Co3Pt4Ni2, (100)-oriented film, about 8 Å thick (on the ordered crystal's own axes) by hybrid DFT (HSE06) -> theoretical band gap 0.00 eV
BaPbTiSnO6 (#47) by DFT (r2SCAN) -> V/N 13.2 Å3/atom
Na2BeGeCl6 (R3) by DFT (r2SCAN) -> V/N 25.0 Å3/atom
Hf2ZrNbN3(11-20) surface (#160), 7.9 Å film by BEEF-vdW -> D(E) averaged from about 0.2 eV below to about 0.2 eV above EF 0.558 states/eV per atom
Au2CuSn3(11-20) surface (#182), 11.1 Å film by DFT (r2SCAN) -> surface energy γ 0.70 J/m^2
V8Ru (I4/mmm) by N12 -> D(E) averaged from about 0.2 eV below to about 0.2 eV above EF 1.311 states/eV per atom
Mg4Pt2GaGe, (11-20)-oriented film, about 11 Å thick (on the ordered crystal's own axes), with Ag for the outermost Mg by DFT-PBEsol -> avg. NN distance rNN 2.589 angstrom, distance between the outermost atomic planes 8.877 angstrom, distance from a substituted site to the nearest host atom in the film 2.728 angstrom
In8MgSe7 (P3m1), far pair by hybrid DFT (HSE06) (remark: doubtful: it includes the strain energy of another functional's geometry) -> pair interaction energy E_int (negative values indicate attraction) -1.284 eV
NbPdSi (#62), point defect Co(Pd), 1 in 8 by DFT (r2SCAN) -> substitution energy 0.29 eV
BaSrSi4 (#10) by DFT (r2SCAN) -> V/N 24.6 Å3/atom
BaPd2Sb2 (#129), point defect Pb(Sb) (4-fold site), 1 in 12 by hybrid DFT (HSE06) -> D(E) averaged from about 0.4 eV below to about 0.4 eV above EF 0.429 states/eV per atom
Sr2Mn2OSe2F2 (#139), point defect As(Se), 1 in 8 by DFT (r2SCAN) -> substitution energy 1.81 eV